Simulation summary

Formula; Space group; Case; Theory; Remark; Substitution energy E_sub [eV]
hafnium niobium aluminum carbide Hf4Nb2Al3C3; C2/c; zinc-on-aluminum substitution (Zn_Al) (site 2 of 2), 1 out of 6; PBEsol; doubtful; 0.59